DFT results

Q: What does optPBE-vdW give for RhAu4 [I4/m] (remark: doubtful: it includes the strain energy of another functional's geometry)?
A: The energy of formation is 0.11 eV/atom.

Q: What does HSE06 give for an ordered Hg0.5Zn0.5Se0.5Te0.5(100) slab [Pmn21] (8.5-Å-thick slab) (remark: doubtful: this k-mesh is coarse for a metal)?
A: The ionization energy is 5.75 eV.

Task: estimate the HSE06 result for a Ta substitutional on Hf (next to 6 C) in HfZrCN [P3m1] (1 in every 8 substituted).
Answer: substitution energy 0.14 eV

Q: What does HSE06 give for a CaRhGeSi2(100) slab [I4mm] (4.2-Å-thick slab)?
A: The work function is 4.34 eV.

Q: What does vdW-DF2 give for a neutral Ge vacancy (site 1 of 6) in Sn4Ge3 [P1] (supercell of 28 atoms) (remark: doubtful: a label or description may not fit the structure that was computed)?
A: The density of states within about 0.4 eV of the Fermi level is 0.289 states/eV per atom.

Q: What does mTASK give for ilmenite NiTiO3 [R-3]?
A: The largest spin moment on one atom is 1.723 μB.
In experiments on it, the ordered moment is 2.3 μB (for Ni, neutron diffraction).

Q: What does PBEsol give for Lu2ZrO5 [Cmcm]?
A: The hole mass (harmonic mean over directions) is 1.593 m_e, the shear modulus (Hill average) is 55.24 GPa, the Young's modulus (Hill average) is 148.3 GPa, the Poisson's ratio (Hill average) is 0.342 and the longitudinal speed of sound in a polycrystal is 5.604 km/s.

Task: estimate the MACE-MPA-0 (machine-learned potential) result for Ga2SiS [I-42d].
Answer: energy of formation -0.25 eV/atom

Q: What does B1WC give for Na3TaTe4 [R3m]?
A: The calculated band gap is 1.63 eV.

Q: What does r2SCAN give for Zn substituting for Ni (next to 3 Ni, 6 Ru and 5 Si) in RuNiSi [P3m1] (1 in 12)?
A: The lattice constant a is 4.020 Å, the lattice constant c is 5.106 Å, the mean distance from the doped site to its 14 nearest neighbours is 2.689 Å and the change in volume per atom is 0.945 %.

Task: estimate the PBEsol result for a neutral Ru antisite on the Si site (next to 3 Ru and 6 Ta) in TaRuSi [P21/m] (supercell of 36 atoms).
Answer: density of states within about 0.4 eV of the Fermi level 0.638 states/eV per atom

Q: What does r2SCAN give for a neutral Sr vacancy in SrAg2InGa [Imm2] (25-site supercell, all Δμ = 0 relative to the elemental phases)?
A: The defect formation energy is 3.20 eV.